crystal  space group  case  method  remark  result
hexagonal GaN  -  Si–F defect pair (Si_{Ga}–Fᵢ), charge 0, Cs symmetry, local vibrational mode: the 2nd highest of 10 found about its light atoms  HSE06 at r2SCAN's lattice  further local modes may be missing  harmonic frequency 791 cm^-1
surface reaction CHOH_ads → HCO_ads + H_ads on single-crystal Ir(100)  -  -  harmonic transition-state theory on r2SCAN+rVV10//rev-vdW-DF2  the same calculation in rev-vdW-DF2 missed its lab check on barriers  log10(kf/s⁻¹) at 200 °C 9.3; log10(kf/s⁻¹) at 300 °C 10.0; log10(kf/s⁻¹) at 400 °C 10.5; lg(k_rev/s⁻¹) at 300 °C, site-normalised, unit coverages 3.4
amorphous oxide with a metal composition of In:Ga:Zn = 4:1:1  -  H atom (neighbours In at 1.95 Å (which has 4 O), In at 2.06 Å (5 O); nearest O at 2.77 and 2.89 Å) at an O vacancy holding two H (charge +2; as one H on metal and a hydroxyl; the missing O was bonded to 3 In and 1 Zn; nearest metals In at 2.1 Å, In at 2.3 Å, Zn at 2.3 Å, In at 2.6 Å and Ga at 3.3 Å)  LAK on r2SCAN geometries  such values missed their lab check, which had only other elements; a learned potential made the glass; the sign means little, as η is near 1  C_Q(²H) 0.027 MHz; electric field gradient asymmetry parameter 0.91
monoclinic (P21/c) HfO2 with Y on 3.12% of the cation sites and P on 3.12% of the cation sites  -  stress-free, one quasi-random Hf30YPO64 cell  DFT (LDA)  not checked against measurements  direction-averaged optical permittivity 4.85
α-cristobalite SiO₂(101) surface with 4.9 single silanol groups per nm²  -  band of the Si-O stretch of OH bonded to Si (the higher in wavenumber of 2 such; one mode per cell) at the reacting site after the step Mg-O-H* + Hf(NMe2)4 → Mg-O-Hf(NMe2)3* + HNMe2 (earlier: MgCp2 binds at O-H and loses Cp as CpH, then H2O replaces the grafted group's Cp with OH, releasing CpH), slab model with a cell area of 1.6 nm²  DFT (PBEsol)  not checked against measurements; the product may have lower forms; rough, from few k-points  IIR per cell (in-plane, x + y) 120 km/mol
2H-MoSe2 (P63/mmc) with Fe on 4.17% of the Mo sites (6.7×10²⁰ cm⁻³)  -  bulk layered crystal, periodic array of neutral dopants, at the undoped r2SCAN+rVV10 lattice, site symmetry mm2, no spin-orbit coupling  r2SCAN on r2SCAN+rVV10 geometries  not checked against measurements; another form is close in energy, and other methods may prefer it; other states lie between the host-like edges  computed energy gap change due to doping, between the band edges of host character -0.037 eV
amorphous InGaZn₄O₇ with an amorphous Al₂O₃ overlayer  -  In atom (bonded to 5 O at 2.05 to 2.15 Å; 2.3 Å from the defect's centre; 2.1 Å into the amorphous InGaZn4O7 from the interface) at an O vacancy (charge +2; 1.4 Å into the amorphous InGaZn4O7 from the interface) in a stack  hybrid DFT (HSE06)  one small model of the interface  In IAO charge (ground state) 1.17 e
aqueous equilibrium [Ce(H2O)9]⁴⁺ + C10H12N2O8⁴⁻ ⇌ [Ce(C10H12N2O8)(H2O)2] + 7 H2O  -  ligand, in any protonation state: ethylenediaminetetraacetate  r2SCAN-D4/SMD//B3LYP-D4 with no outer waters  the same calculation in ωB97M-V/SMD missed its lab check; the method's mean absolute error on like measurements is 10.1 log units  log10 of the stability constant at 25 °C 73.8
gas-phase protolysis Ru(C2H5)Cp(CO)2 + CH3SH → Ru(CH3S)Cp(CO)2 + C2H6  -  -  transition-state theory with Eckart tunneling on PW6B95-D3(BJ)//ωB97X-D3(BJ)  the same calculation in ωB97M-V missed its lab check on rates  log₁₀[k∞(100 °C)/(cm³ molec⁻¹ s⁻¹)] -40.2; log₁₀[k∞(200 °C)/(cm³ molec⁻¹ s⁻¹)] -34.8; log₁₀[k∞(300 °C)/(cm³ molec⁻¹ s⁻¹)] -31.3; log₁₀[k∞(400 °C)/(cm³ molec⁻¹ s⁻¹)] -28.8
monoclinic ZrO₂  #14  substitutional H on the O site (H_{O}), three-coordinate oxygen site, charge state -1, defect density 1 × 10^20 cm^-3, without electron-phonon scattering, orientationally averaged  PBEsol (partly with r2SCAN force constants) + T-matrix and Boltzmann transport  the same calculation in r2SCAN missed its lab check on dopants that give free carriers; the defect's scattering is probably a little low; the change in the bonds probably reaches beyond the atoms calculated; the host's anharmonic force constants fit less well than usual; rough, as an atom is too loosely held to be harmonic; sensitive to a small gap between the defect's levels  300 K lattice thermal conductivity with phonon MFPs boundary-limited to 20 nm 4.54 W m-1 K-1; 300 K lattice thermal conductivity with phonon MFPs boundary-limited to 100 nm 6.43 W m-1 K-1; 300 K lattice thermal conductivity with phonon MFPs boundary-limited to 1000 nm 8.36 W m-1 K-1
surface reaction CHC(O)CHCO_ads → CC(O)CHCO_ads + H_ads on single-crystal Rh(100)  -  -  rev-vdW-DF2  -  d(C–H) at the transition state for the bond being cleaved 1.46 angstrom; magnitude of the imaginary frequency at the transition state in the rigid-slab approximation 535 cm^-1; net charge on the adsorbate at the saddle point (Bader partitioning) -0.96 e; ΔE_ZPE‡ for the forward reaction -0.14 eV
BN  F-43m  N on B's site, charge +1, spin 1/2, about C3v symmetry, nucleus: N with 4 B at 1.55 to 1.57 Å, 2.4 Å from the atom with the most spin, mean of 3 alike  hybrid DFT (HSE06)  -  isotropic hyperfine parameter A_iso of ¹⁴N 6.17 MHz; ¹⁴N dipolar HFCC A_dip (A∥ = A_iso + 2A_dip) 1.43 MHz; ¹⁴N nuclear quadrupole coupling constant -0.17 MHz; asymmetry parameter η 0.23; spin-up minus spin-down electron count in the atom's Voronoi cell 0.022 electrons; l = 0 projected spin population in the atom's PAW sphere 0.002 electrons
underdense amorphous InGaZnO₄ of density 5.24 g/cm³  -  Zn atom (bonded to 4 O; 3.59 Å from the defect) at an O vacancy with one H 2.3 Å away (charge +1; as H on metal; the missing O was bonded to 1 In, 1 Ga and 1 Zn; the metals nearest to the vacant site are In at 2.1 Å, Zn at 2.4 Å, Ga at 3.3 Å, In at 3.5 Å and Zn at 3.7 Å)  DFT (r2SCAN)  such values missed their lab check; a learned potential made the glass; includes a lasting rearrangement of the glass  ⁶⁷Zn quadrupole coupling constant (C_Q) -31.1 MHz; electric field gradient asymmetry parameter 0.64
a single Ir adatom at a B step (with a triangular microfacet) of Mg(0001)  -  -  DFT (PBEsol)  the same calculation in r2SCAN+rVV10 missed its lab check on metal adatoms; the adatom is metastable, as it's lower once it enters or rearranges the surface  adatom adsorption energy at the lower step edge, referenced to the isolated atom (negative if bound) -7.468 eV
SiC  P63mc  C on Si's site at the Si core of the basal 30° Shockley partial, 4H polytype, Burgers vector 1/3⟨1-100⟩, line along ⟨11-20⟩, glide plane (0001), core structure: glide set, with its core atoms paired along the line, one defect per 12.3 Å of line  DFT (r2SCAN)  -  shortest bond length of C at the dislocation core in the 0 charge state 1.61 angstrom; Loewdin partial charge of the carbon atom at the dislocation core, for overall defect charge 0 -0.14 e; separation between the most favourable binding site and the centre of the dislocation core in charge state 0 0.5 angstrom; excess Voronoi cell volume in the defect-free core at its preferred segregation site (charge state 0) 11.6 %
reaction of the F⁻ anion with Si(GeH₃)(OH)₂–GeH₃ (model compound for SiGe) that cleaves the Si–Ge linkage in water  -  no explicit water beyond the model, etchant concentration 1 mol·L⁻¹, associative mechanism  ωB97M-V/SMD//B3LYP-D4  this method missed its lab check; with so few waters the barrier may be far off; ωB97M-V's barriers for Ge and SiGe are far above those from measured etch rates  free energy of activation ΔG_act (25 °C, max. rise from reactants or any prior minimum) 17.5 kJ mol⁻¹; log₁₀(k_TST/s⁻¹) per bond (25 °C, [etchant] = 1 M) 9.7
reactant complex of the gas-phase silylation Sc(N(CH3)2)3 + SiH4 → Sc(N(CH3)2)2(SiH3) + HN(CH3)2  -  calculated as a singlet  r2SCAN-D4//ωB97X-D3(BJ)  not checked against measurements  ΔH_298 with respect to the isolated reactants -35.9 kJ mol⁻¹
ZrN  #225  hydrostatic tensile loading  DFT (r2SCAN)  -  three times the bulk modulus (3B) 787 GPa
MgZnO₂ (Pmc21) with 6.25% of the Mg sites occupied by Mo (1.3×10²¹ cm⁻³)  -  ordered alloy, periodic array of neutral dopants, at the undoped r2SCAN lattice, site symmetry 1, no spin-orbit coupling  HSE06 on r2SCAN geometries  this method missed its lab check; another form is close in energy, and other methods may prefer it  optical effective mass along a of the undoped host in the rigid-band approximation at the same electron concentration 0.480 mₑ; rigid-band electron optical mass along [010] of the dopant-free host at the same carrier concentration 0.496 mₑ; c-axis optical effective mass of the undoped host at the same electron density in the rigid-band approximation 0.488 mₑ
the aqueous equilibrium [Ce(H2O)8]³⁺ + NCS⁻ ⇌ [Ce(NCS)(H2O)7]²⁺ + H2O  -  ligand, in any protonation state: thiocyanate  LC-ωPBE-D3(BJ)/SMD//B3LYP-D4 with no outer waters  the same calculation in ωB97M-V/SMD missed its lab check; the method's mean absolute error on like measurements is 10.4 log units  log10 of the stability constant at 25 °C 3.6
bare W(110)  -  I atom (in I3Ti; bonded to Ti, and to 3 W of the surface; one of 2 alike) of reacted TiI4 (split into I3Ti (on W) and I (on W)), coverage 0.88 per nm²  r2SCAN ΔSCF on r2SCAN+rVV10 geometries  not checked against measurements; other products may be lower  core-level I 3d5/2 binding-energy shift (relative to I bonded to Ti in gaseous titanium tetraiodide, after adding the adsorbate-free surface's work function) -0.77 eV; initial-state part of the I 3d5/2 shift (relative to I bonded to Ti in gaseous titanium tetraiodide, after adding the adsorbate-free surface's work function) 1.58 eV; final-state (screening) part of the I 3d5/2 shift (relative to I bonded to Ti in gaseous titanium tetraiodide, after adding the adsorbate-free surface's work function) -2.35 eV
fourth transition state in the aqueous cleavage of the Ge-O bond of Ge(OH)3-OSiH3 (a cluster model of SiGe's oxide) by water  -  4 further explicit waters, in pure water, associative path; at this point: Ge-O breaks  ωB97M-V/SMD//B3LYP-D4  -  Wiberg index of the scissile Ge–O bond to the leaving group 0.17; IAO-derived charge of the germanium center 1.75 e; IAO-derived partial atomic charge on the O being displaced -0.88 e
saturated AlN(101̄0) with one Al–OH bond per topmost Al and one N–H bond per topmost N  -  band of the N-H stretch of hydrogen-bonded NH bonded to three Al (one mode per cell) at the reacting site after the step O-H* + HfCl4 → O-HfCl3* + HCl, slab model with a cell area of 0.9 nm²  rev-vdW-DF2  the product may have lower forms  harmonic vibrational frequency 3164 cm^-1
the aqueous cleavage of the Si-O bond of Si(OSiH3)2(OH)-OH (a cluster model of SiO2) by two HF  -  3 further explicit waters, etchant at 1 mol/L, its parts already together, associative path  ωB97M-V/SMD//B3LYP-D4  this method missed its lab check; in ωB97M-V/SMD it lies below a neighboring minimum, so is no barrier from that side  TS2 free energy referenced to the free reactants (H-transfer step, T = 25 °C) 46.1 kJ mol⁻¹